Computed values

## intermetallic Rh3Al (No. 127)
optPBE-vdW results
density of states N(E) averaged over approximately EF ± 0.4 eV: 0.865 states/eV per atom

## BaSr2RhO5 (barium strontium rhodium oxide) (No. 71)
rVV10+SOC results
density of states N(E) averaged over approximately EF ± 0.2 eV: 0.485 states/eV per atom
largest local spin magnetic moment μ_spin: 0.000 μ_B